Calculations on CrRu₃Zn₂ (No. 123) with r2SCAN yield a net spin moment of 0.4 μB per atom.